{"compound": "BaCl3", "space_group": "#11", "method": "r2SCAN", "formation enthalpy [eV/atom]": -2.0}
{"compound": "scandium(III) selenide", "space_group": "#12", "method": "r2SCAN", "formation enthalpy [eV/atom]": -2.0}
{"compound": "CaNi2Zn3", "space_group": "#191", "method": "r2SCAN", "formation enthalpy [eV/atom]": -0.3}
{"compound": "NaLi2Sb", "space_group": "#44", "method": "r2SCAN", "formation enthalpy [eV/atom]": -0.7}
{"compound": "NaLiAuIn", "space_group": "#216", "method": "r2SCAN", "formation enthalpy [eV/atom]": -0.4}
{"compound": "Li3Lu2Te4", "space_group": "#166", "method": "r²SCAN+rVV10", "formation enthalpy [eV/atom]": -1.3}
{"compound": "Li2BaBi2", "space_group": "P4/nmm", "method": "r2SCAN", "formation enthalpy [eV/atom]": -0.8}
{"compound": "MgHg2", "space_group": "#180", "method": "r2SCAN", "formation enthalpy [eV/atom]": -0.1, "measured": "MgHg2 (I4/mmm): formation enthalpy -60.5 kJ/mol (298 K, Knudsen effusion mass spectrometry)"}